DFT results

With GGA-PBE, we obtain for LiNa₂Ni₃O₆ in P-1 ((010) in-plane biaxial strain of -4.5%, no out-of-plane cell relaxation) a net moment of 0.25 μB/atom.
With LDA, we obtain for RuS₄V in P2₁/c (at 5 gigapascals) a net moment of 0.48 μB/atom.